According to r2SCAN+rVV10, atomic N adsorbed on chlorinated monoclinic HfO2(-111), with 2.3 terminal Cl and 6.9 bridging Cl per nm² (coverage 0.76 per nm²) (remark: at best metastable, as a reacted form is lower in r2SCAN+rVV10) has a closest bonding distance of adsorbate N to surface Hf of 2.18 angstrom and a closest bonding distance of adsorbate N to surface Cl of 1.69 angstrom.